- gas-phase reaction Pt(CO)3(PEt3) → Pt(CO)2(PEt3) + CO: a collision-limit estimate on CCSD(T)//PBE0-D3(BJ) (remark: not checked against measurements) common logarithm of an upper bound on the high-pressure-limit rate constant in s⁻¹ at 200 °C 12.3
- the gas-phase reaction AlMe2(OMe) → AlMe(OMe) + Me: a collision-limit estimate on ωB97M-V//PBE0-D3(BJ) (remark: not checked against measurements) common logarithm of an upper bound on the high-pressure-limit rate constant in s⁻¹ at 200 °C -21.4, common logarithm of an upper bound on the high-pressure-limit rate constant in s⁻¹ at 300 °C -14.6, common logarithm of an upper bound on the high-pressure-limit rate constant in s⁻¹ at 400 °C -9.8
- gas-phase reaction WCl5(OtBu) → WCl5 + OtBu: a collision-limit estimate on PBE0-D3(BJ) (remark: not checked against measurements; spin-orbit coupling is treated only roughly) common logarithm of an upper bound on the high-pressure-limit rate constant in s⁻¹ at 200 °C -10.6, common logarithm of an upper bound on the high-pressure-limit rate constant in s⁻¹ at 300 °C -5.3, common logarithm of an upper bound on the high-pressure-limit rate constant in s⁻¹ at 400 °C -1.6
- gas-phase reaction WMe5 → WMe4 + Me: a collision-limit estimate on ωB97M(2)//PBE0-D3(BJ) (remark: not checked against measurements) common logarithm of an upper bound on the high-pressure-limit rate constant in s⁻¹ at 200 °C -2.3, common logarithm of an upper bound on the high-pressure-limit rate constant in s⁻¹ at 300 °C 1.2, common logarithm of an upper bound on the high-pressure-limit rate constant in s⁻¹ at 400 °C 3.7
- gas-phase reaction TaCl5(CO) → TaCl5 + CO: a collision-limit estimate on r²SCAN-D4//PBE0-D3(BJ) (remark: not checked against measurements) common logarithm of an upper bound on the high-pressure-limit rate constant in s⁻¹ at 200 °C 12.8
- the gas-phase reaction WO(OEt)4 → WO(OEt)3 + OEt: a collision-limit estimate on CCSD(T)//PBE0-D3(BJ) (remark: not checked against measurements) common logarithm of an upper bound on the high-pressure-limit rate constant in s⁻¹ at 200 °C -20.6, common logarithm of an upper bound on the high-pressure-limit rate constant in s⁻¹ at 300 °C -13.3, common logarithm of an upper bound on the high-pressure-limit rate constant in s⁻¹ at 400 °C -8.2
- gas-phase reaction Ru(EtCp)Me(CO)2 → Ru(EtCp)Me(CO) + CO: a collision-limit estimate on PBE0-D3(BJ) (remark: not checked against measurements) common logarithm of an upper bound on the high-pressure-limit rate constant in s⁻¹ at 200 °C -5.7, common logarithm of an upper bound on the high-pressure-limit rate constant in s⁻¹ at 300 °C -1.5, common logarithm of an upper bound on the high-pressure-limit rate constant in s⁻¹ at 400 °C 1.4
- gas-phase reaction InHBr2 → InBr2 + H: a collision-limit estimate on r²SCAN-D4//PBE0-D3(BJ) (remark: not checked against measurements) common logarithm of an upper bound on the high-pressure-limit rate constant in s⁻¹ at 200 °C -12.5, common logarithm of an upper bound on the high-pressure-limit rate constant in s⁻¹ at 300 °C -7.5, common logarithm of an upper bound on the high-pressure-limit rate constant in s⁻¹ at 400 °C -3.9
- gas-phase reaction PbI3 → PbI2 + I: a collision-limit estimate on CCSD(T)//PBE0-D3(BJ) (remark: not checked against measurements) common logarithm of an upper bound on the high-pressure-limit rate constant in s⁻¹ at 200 °C 10.6, common logarithm of an upper bound on the high-pressure-limit rate constant in s⁻¹ at 300 °C 11.6, common logarithm of an upper bound on the high-pressure-limit rate constant in s⁻¹ at 400 °C 12.3
- gas-phase reaction AsH2Br → AsH2 + Br: a collision-limit estimate on ωB97M(2)//PBE0-D3(BJ) (remark: not checked against measurements) common logarithm of an upper bound on the high-pressure-limit rate constant in s⁻¹ at 200 °C -12.2, common logarithm of an upper bound on the high-pressure-limit rate constant in s⁻¹ at 300 °C -7.3, common logarithm of an upper bound on the high-pressure-limit rate constant in s⁻¹ at 400 °C -3.8
- the gas-phase reaction ZnMe(OMe) → Zn(OMe) + Me: a collision-limit estimate on r²SCAN-D4//PBE0-D3(BJ) (remark: not checked against measurements) common logarithm of an upper bound on the high-pressure-limit rate constant in s⁻¹ at 200 °C -14.7, common logarithm of an upper bound on the high-pressure-limit rate constant in s⁻¹ at 300 °C -9.0, common logarithm of an upper bound on the high-pressure-limit rate constant in s⁻¹ at 400 °C -5.0
- the gas-phase reaction GeMe3(CH2Ph) → GeMe3 + CH2Ph: a collision-limit estimate on ωB97M-V//PBE0-D3(BJ) (remark: not checked against measurements) common logarithm of an upper bound on the high-pressure-limit rate constant in s⁻¹ at 200 °C -12.3, common logarithm of an upper bound on the high-pressure-limit rate constant in s⁻¹ at 300 °C -6.7, common logarithm of an upper bound on the high-pressure-limit rate constant in s⁻¹ at 400 °C -2.8
- gas-phase reaction SiF3(NH2) → SiF2(NH2) + F: a collision-limit estimate on ωB97M-V//PBE0-D3(BJ) (remark: not checked against measurements) common logarithm of an upper bound on the high-pressure-limit rate constant in s⁻¹ at 200 °C -58.0, common logarithm of an upper bound on the high-pressure-limit rate constant in s⁻¹ at 300 °C -44.8, common logarithm of an upper bound on the high-pressure-limit rate constant in s⁻¹ at 400 °C -35.6
- gas-phase reaction GaH2(iBu) → GaH2 + iBu: a collision-limit estimate on CCSD(T)//PBE0-D3(BJ) (remark: not checked against measurements) common logarithm of an upper bound on the high-pressure-limit rate constant in s⁻¹ at 200 °C -14.9, common logarithm of an upper bound on the high-pressure-limit rate constant in s⁻¹ at 300 °C -9.0, common logarithm of an upper bound on the high-pressure-limit rate constant in s⁻¹ at 400 °C -4.8
- gas-phase reaction SiF(OH)3 → Si(OH)3 + F: a collision-limit estimate on r²SCAN-D4//PBE0-D3(BJ) (remark: not checked against measurements) common logarithm of an upper bound on the high-pressure-limit rate constant in s⁻¹ at 200 °C -56.0, common logarithm of an upper bound on the high-pressure-limit rate constant in s⁻¹ at 300 °C -43.3, common logarithm of an upper bound on the high-pressure-limit rate constant in s⁻¹ at 400 °C -34.3
- gas-phase reaction MoOCl4 → MoOCl3 + Cl: a collision-limit estimate on ωB97M-V//PBE0-D3(BJ) (remark: not checked against measurements) common logarithm of an upper bound on the high-pressure-limit rate constant in s⁻¹ at 200 °C -1.8, common logarithm of an upper bound on the high-pressure-limit rate constant in s⁻¹ at 300 °C 1.6, common logarithm of an upper bound on the high-pressure-limit rate constant in s⁻¹ at 400 °C 4.0